DFT results

Sb4SSeTe4 (R3m), As substituting for S, 1 in 4
functional: r²SCAN+D3(BJ)
cell parameter a: 4.164 Å
length of lattice vector c: 59.81 Å
⟨d$_{NN}$⟩ (dopant site, 6-fold coordination): 2.924 Å
lattice volume change on a per-atom basis: -0.781 %